DFT results

formula; case; theory; remark; shortest bond from adsorbate Cl to surface Re [Å]; shortest bond from adsorbate B to surface Re [Å]; largest change in B-Cl bond length on adsorption [Å]
BCl3(ads) on clean Re(0001); not dissociated, surface concentration 0.95E14 cm-2; r2SCAN+rVV10; at best metastable, as a reacted form is lower in r2SCAN+rVV10; 2.54; 2.47; 0.151